According to PBEsol, BiO9Pb2ScSn2 (#65) (remark: doubtful) has a mh* (harmonic average over directions) of 1.454 m_0. At the r²SCAN level, Mg5TeSe4 (Immm) shows a mh* (harmonic average over directions) of 0.453 m_0, a polycrystalline shear modulus in the Voigt-Reuss-Hill approximation of 42.99 GPa, an aggregate Young's modulus Y (VRH) of 104.9 GPa, a VRH Poisson's ratio of 0.220 and a vL (polycrystal) of 5.251 km/s. According to PBEsol, BiO4Y (#141) (under biaxial strain of -0.8% in the (001) plane) (remark: doubtful) has a mh* (harmonic average over directions) of 1.125 m_0. According to PBEsol, CaPb3Ge2O8 (C2) (remark: doubtful) has a mh* (harmonic average over directions) of 1.238 m_0. According to HSE06, Cs2PbTe2 (#72) (+2.4% (001) biaxial strain, out-of-plane dimension fixed) (remark: doubtful) has a mh* (harmonic average over directions) of 4.705 m_0. At the LDA level, C6H2Al2Cl2O4 (#2) (remark: doubtful) shows a mh* (harmonic average over directions) of 3.845 m_0. According to vdW-DF-C09, Cl5CuNa4 (#160) has a mh* (harmonic average over directions) of 2.073 m_0. At the PBEsol level, Zn2Pb5S5Se2 (Cm) shows a mh* (harmonic average over directions) of 0.561 m_0.